Q: What does r²SCAN+rVV10 give for a shorted capacitor of tetragonal (P4mm) PbZr0.5Ti0.5O3 (001) between Ni-ended NiAl(001) electrodes (16 cation planes thick, ending in (Zr,Ti)O2 below and PbO above, ordered alloy, CsCl-type NiAl strained to fit the film, abrupt single-domain model, polarized away from the top interface, planes counted from the interface that the polarization points away from) (remark: not checked against measurements)?
A: The layer-averaged cation Bader charge (cation layer 7) is 1.41 e, the layer-averaged cation Bader charge (cation layer 8) is 2.47 e, the layer-averaged cation Bader charge (cation layer 9) is 1.40 e, the layer-averaged cation Bader charge (cation layer 10) is 2.47 e, the layer-averaged cation Bader charge (cation layer 11) is 1.40 e and the layer-averaged cation Bader charge (cation layer 12) is 2.47 e.

Q: What does r²SCAN+rVV10 give for the band of the antisymmetric Ir-O stretch of O bonded to three Ir (2 modes per cell) at the reacting site after the step OH* → O* + H* (earlier: OH is adsorbed alone) on clean (111) surface of iridium (1.0 nm² supercell) (remark: the product may have lower forms)?
A: The average length of the bonds undergoing the stretching vibration is 2.042 Å and the bond-parallel Cartesian force constant k∥ between the two bonded atoms is 8.1 eV/Å².

Task: estimate the r²SCAN result for an O atom (bonded to 1 In and 3 Zn; 3.41 Å from the defect) at interstitial H (charge +1; as a hydroxyl; nearest metals Zn at 2.4 Å, Zn at 2.6 Å, Zn at 2.6 Å, Zn at 2.8 Å and Zn at 2.9 Å) in amorphous In-Zn oxide (In:Zn = 1:5) (remark: such values missed their lab check; a learned potential made the glass; includes a lasting rearrangement of the glass).
Answer: C_Q (e²qQ/h) of ¹⁷O 1.92 MHz and asymmetry ηQ of the quadrupole coupling tensor 0.73

Task: estimate the r²SCAN-D4/SMD//B3LYP-D4 result for the aqueous-phase attack of the OH⁻ ion that cleaves the Si–N bond of Si(NH2)3-NH2 (a cluster representing silicon nitride) (6 additional explicit water molecules, 1 M etchant, associative mechanism) (remark: this method missed its lab check).
Answer: complexation free energy at 25 °C (reactant complex minus separated reactants) 11.1 kJ mol⁻¹, first transition-state free energy referenced to the reactants at infinite separation (silicon–oxygen bond formation, 25 °C) 49.8 kJ mol⁻¹, Gibbs free energy at 25 °C of adduct intermediate Int1 referenced to the infinitely separated reactants 21.2 kJ mol⁻¹, free energy of intermediate 2 (an adduct) with respect to the isolated reactants at 25 °C -6.1 kJ mol⁻¹, G_rel of the 3rd intermediate (adduct, T = 25 °C, zero at isolated reactants) 0.5 kJ mol⁻¹ and ΔGPC relative to isolated reactants (T = 25 °C) -55.7 kJ mol⁻¹

Q: What does HSE give for Hf on La's site next to Y on La's site in hexagonal La2O3 (P-3m1) (charge 0, spin 1/2, about C1 symmetry, nucleus: La with 7 O at 2.37 to 3.14 Å, with the most spin) (remark: the isotropic part lacks core polarization)?
A: The smallest-magnitude principal value of the ¹³⁹La hyperfine tensor is 48.0 MHz, the intermediate-magnitude principal value of the ¹³⁹La hyperfine tensor is 48.7 MHz and the ¹³⁹La A-tensor principal component (largest in magnitude) is 71.6 MHz.

Q: What does r²SCAN give for an O atom (bonded to 1 In and 3 Zn; 2.61 Å from the defect) at an O vacancy holding one H (charge +1; as H on metal; the missing O was bonded to 1 In and 3 Zn; nearest metals Zn at 1.9 Å, Zn at 2.0 Å, In at 2.3 Å, Zn at 2.6 Å and Zn at 3.4 Å) in amorphous In-Zn-O with In:Zn = 1:2 (remark: such values missed their lab check; a learned potential made the glass)?
A: The C_Q (e²qQ/h) of ¹⁷O is 1.90 MHz and the asymmetry ηQ of the quadrupole coupling tensor is 0.53.

Task: estimate the r²SCAN with half a core hole result for a hydroxyl's O at interstitial H (charge +1) in amorphous In-Ga-Zn oxide (In:Ga:Zn = 2:1:1) (remark: such values missed their lab check; a learned potential made the glass; some sites aren't minima in HSE06; some sites include a lasting rearrangement of the glass).
Answer: shift of the O K-edge absorption threshold with respect to the same atom in the absence of the defect, maximum across 33 sites 2.84 eV, 1σ width of the distribution of O K-edge absorption onset shifts over 33 sites 0.37 eV, O K-edge XANES onset energy shift with respect to the same atom in the defect-free host, averaged over the 7 sites where the absorber is bonded to 2 In and 1 Zn 1.84 eV, per-atom defect-induced shift of the O K-edge onset, averaged over the 8 O sites coordinated by 3 In 2.17 eV, mean change in the O K-edge absorption threshold of each atom on introducing the defect, over the 4 O atoms bonded to 1 In, 1 Ga and 1 Zn 2.09 eV and O K-edge XANES onset energy shift with respect to the same atom in the defect-free host, averaged over the 3 sites where the absorber is bonded to 1 In and 2 Zn 2.01 eV

Task: estimate the DD-r²SCAN result for Fe on Ga's site next to Zn on Ga's site in beta-Ga2O3 (C2/m) (in its lowest form at each charge) (remark: the supercell may bias an open shell's anisotropy; not checked against measurements).
Answer: P_min (q = 0), lowest principal value of the elastic dipole tensor Pij (P > 0 for expansion) -0.2 eV, intermediate principal elastic dipole component, charge 0 (sign convention: positive = expansive) 2.4 eV and elastic dipole tensor, max. principal value (q = 0, > 0 for expansion) 4.3 eV

Q: What does transition-state theory on PBEsol with r²SCAN+rVV10's prefactor give for an isolated Fe adatom at a close-packed step edge of Cu(100) (remark: the same calculation in r2SCAN+rVV10 missed its lab check on barriers)?
A: The rate constant k(25 °C) per path for descent of the step by hopping is 8.9e-07 s⁻¹, the rate constant k(100 °C) per path for descent of the step by hopping is 0.0052 s⁻¹, the rate constant k(250 °C) per path for descent of the step by hopping is 100 s⁻¹ and the rate constant k(400 °C) per path for descent of the step by hopping is 24000 s⁻¹.

Q: What does PBEsol ΔSCF on r²SCAN+rVV10 geometries give for a surface Hf atom (bonded to 6 O, and to O of the adsorbate; 1.5 Å below the adsorbate-free surface's top heavy atom) beside the adsorbed product of the step O-MoCl4* + H2O → O-MoCl3(OH)* + HCl (earlier: MoCl5 binds at O-H and loses Cl as HCl) on surface-hydroxylated m-HfO2(-111) (2.3 OH_t and 2.3 OH_br per nm²) (coverage 0.76 × 10¹⁴ cm⁻²) (remark: its lab check passed, but had no case like this; the product may have lower forms; less sure for a transition metal in a compound)?
A: The Hf 4f7/2 CLS relative to the substrate component is 0.28 eV.

Task: estimate the PBEsol on r²SCAN geometries result for a substitutional rhodium impurity at the nitrogen site in tantalum nitride (TaN) (P-62m) (element-rich limits at μi = μi(pure element) or where a vacancy formation energy reaches zero, other compounds neglected) (remark: not checked against measurements; may not be converged with the cell's size).
Answer: dissolution energy of Rh from bulk Rh (Ta-rich) 4.89 eV and dissolution energy of Rh from bulk Rh (N-rich) 7.58 eV

Task: estimate the r²SCAN+rVV10 result for a supported Mg_4 cluster on bare WC(0001), W-terminated (unreacted with the surface) (remark: this method missed its lab check).
Answer: energy of the heaped or upright form relative to the flat-lying form 1.15 eV

Q: What does r²SCAN+rVV10 give for a loss peak (mostly the O-H stretch of weakly hydrogen-bonded OH bonded to Si; the lower in wavenumber of 2 such) in the infrared difference spectrum (after less before, reacting groups only, field normal to the surface, 20 cm-1 line width) of the step O-H* + HfCp2Me2 → O-Hf(C5H5)2Me* + CH4 on α-cristobalite SiO2(101) surface with 4.9 single silanol groups per nm² (1.6 nm² supercell) (remark: not checked against measurements; the product may have lower forms)?
A: The decrease in IR intensity per cell (single-line equivalent, matched by peak height) is 34 km/mol.

Q: What does r²SCAN+rVV10 give for the etch step (*GeH)(*Si)2Si(OH) + H2O(g) + H2O(g) → (*Si)2Si(OH)2 + *GeH2 + H2O(g) (H2O breaking the Si-Ge dimer bond, with a second H2O as the proton's relay) on H-terminated Si0.5Ge0.5(100)-(2×1) with one H per dimer atom (Si site with initial bond lengths Si–O 1.66 Å, Si–Si 2.35 and 2.36 Å, Si–Ge 2.47 Å, cleavage of the 2.47 Å bond, 1.22 nm² surface cell) (remark: one random arrangement of the alloy; the saddle may be that of another motion)?
A: The difference in outward supercell dipole between the transition state and the starting surface (TS minus surface) is 0.28 e Å, the Hirshfeld charge of the reacting Ge in the TS is -0.09 e and the Hirshfeld charge of the reacting Si in the TS is 0.28 e.

Task: estimate the HSE06 on r²SCAN geometries result for an O atom (bonded to 3 In and 1 Ga at 1.91 to 2.49 Å) in amorphous In-Ga-O with In:Ga = 3:1 (pristine, quenched model 6) (remark: such values missed their lab check; a learned potential made the glass).
Answer: C_Q (e²qQ/h) of ¹⁷O -1.16 MHz

Q: What does HISS give for a Si vacancy near the interface of nitrided SiO2 on Si0.75Ge0.25(110) strained to Si (Si0.75Ge0.25 side, 2.7 Å from interface 1, Ge_2Si_2 site, EF at Si0.75Ge0.25 VBM, Si chemical potential from Si) (remark: one site in one model; a nearby site is lower; a lower state of another sort isn't counted; the defect moves or rebonds away from this site; includes a wider rearrangement of the stack; its rebonding leaves an atom further out short of a bond; not checked against measurements)?
A: The defect formation energy E_f for q = 0 is 3.29 eV.